DFT results

PBEsol gives high quartz (silica) an a-axis length of 5.072 Å, a lattice parameter c of 5.552 Å, a D_calc of 2.420 g/cm^3, a nearest-neighbor distance averaged over all atoms of 1.613 Å, a minimum first-shell distance around Si of 1.613 Å and a maximum first-shell bond length around silicon of 1.613 Å. As measured, it has a = 5.01, c = 5.446 Å (β-quartz) and a density of 2533 kg/m³ (β-quartz, high-temperature phase). PBEsol gives the strontium cobalt zirconium oxide SrCo2ZrO6 [P4/mmm] an a-axis length of 3.646 Å, a lattice parameter c of 7.533 Å, a D_calc of 6.511 g/cm^3, a nearest-neighbor distance averaged over all atoms of 1.986 Å, a minimum first-shell distance around O of 1.855 Å and a maximum first-shell bond length around oxygen of 1.887 Å. PBE gives In2AlAs2Sb [Imm2] an a-axis length of 4.352 Å, a unit-cell parameter b of 4.385 Å, a lattice parameter c of 18.54 Å, a D_calc of 4.960 g/cm^3, a nearest-neighbor distance averaged over all atoms of 2.631 Å and a minimum first-shell distance around Al of 2.548 Å. PBEsol gives lutetium niobate (LuNbO4) [Cmmm] (pressure: 1.5 GPa) an a-axis length of 6.763 Å, a unit-cell parameter b of 6.935 Å, a lattice parameter c of 3.173 Å, a D_calc of 7.406 g/cm^3, a nearest-neighbor distance averaged over all atoms of 2.002 Å and a ⟨d⟩ from the Lu site to its 6 NNs of 2.164 Å.